| Formula | Symmetry | Theory | Calculated band gap [eV] | observed |
|---|---|---|---|---|
| Bi2GeO5 | Cmc21 | HSE12s | 3.92 | Bi2GeO5 (orthorhombic, Cmc21): optical gap 3.35 eV (powder, nanostructure, from absorption edge near 370 nm, nanosheet microflowers, UV-vis diffuse reflectance) |